r²SCAN+U gives PuCdO4 [Cmmm] a formation energy of -2.18 eV per atom. DFT-r2SCAN predicts that monoclinic LiBO2 has a formation energy of -2.55 eV per atom. Measurements on it find a formation enthalpy of -1032.2 kJ/mol (298.15 K). DFT-r2SCAN predicts that Ni2La2Ge [Immm] has a formation energy of -0.54 eV per atom. DFT-r2SCAN predicts that Ti3MoNi [Cmcm] has a formation energy of -0.21 eV per atom. DFT-r2SCAN gives ordered Ba1.5Sr1.5Au2 [Amm2] a formation energy of -0.66 eV per atom. r²SCAN+rVV10 gives C4H6FKN2O6S [P-1] a formation energy of -0.95 eV per atom. DFT-r2SCAN gives ZnLa2BaO5 [I4/mcm] a formation energy of -3.07 eV per atom. r²SCAN+rVV10 predicts that CsRb2LuTe3 [C2/m] has a formation energy of -1.36 eV per atom. DFT-r2SCAN predicts that Nb7Ni6 [R-3m] has a formation energy of -0.21 eV per atom. DFT-r2SCAN gives Sn4Pd4Sc3 [Immm] a formation energy of -0.72 eV per atom. r²SCAN+rVV10 predicts that AcCI [C2/m] has a formation energy of -1.04 eV per atom. DFT-r2SCAN gives Al2Pd3NiLa2 [P3m1] a formation energy of -0.79 eV per atom. r²SCAN+rVV10 gives AgRb3S2 [Ibam] a formation energy of -0.97 eV per atom. DFT-r2SCAN gives PtZrBa [P4/nmm] a formation energy of -0.75 eV per atom. r²SCAN+U gives Cu2NiO4 [I41/a] a formation energy of -0.68 eV per atom. r²SCAN+rVV10 predicts that TlLiCsCl3 [P2_1/m] has a formation energy of -1.84 eV per atom. DFT-r2SCAN predicts that Al8Ir4Sc3 [Fm-3m] has a formation energy of -0.98 eV per atom. DFT-r2SCAN gives PdRhV [Cmcm] a formation energy of -0.34 eV per atom. DFT-r2SCAN predicts that AlNiCoTi [F-43m] has a formation energy of -0.63 eV per atom. DFT-r2SCAN gives IrCoCa [Imma] a formation energy of -0.27 eV per atom. r²SCAN+rVV10 predicts that Ge3TeSe2 [Cmc21] has a formation energy of -0.04 eV per atom. DFT-r2SCAN predicts that Pt3La2 [Cmce] has a formation energy of -1.17 eV per atom. r²SCAN+rVV10 predicts that SnGaBa2S5 [Cmc2_1] has a formation energy of -1.49 eV per atom. DFT-r2SCAN gives Sn4Zn2Au [R-3m] a formation energy of 0.04 eV per atom.